Calculated properties

compound	symmetry	system	theory	remark	surface energy σ [J/m²]
Ir2Ni5Ga	Fmmm	(110) surface, 10.4 Å film	HSE12s	doubtful: it includes the strain energy of another functional's geometry	1.93